DFT results

gallium arsenide, sulfur incorporated on the arsenic sublattice paired with gallium on the arsenic site (S_{As}–Ga_{As}), charge +1, spin 1, about Cs symmetry, nucleus: As with 4 Ga at 2.45 to 2.47 Å, 4.01 Å from the atom with the most spin, mean of 2 alike by r2SCAN on HSE06 geometries (remark: the ground state is unsure) -> ⁷⁵As NQCC 16.7 MHz, spin density integrated over the atom's Voronoi cell 0.063 electrons